First-principles data

r2SCAN+rVV10 run on Na₂ThP₂ in P-3m1, substitutional Si impurity at the P site (Si_P), 1/18 substitution finished: net magnetic moment of the simulation cell (spin only) = 1 μ_B, largest atomic spin magnetic moment = 0.359 μ_B
DFT (PBEsol) run on NiAu₂Zn₂ in C2/m, (001) slab, film 10.6 angstroms in thickness finished: electron work function = 4.49 eV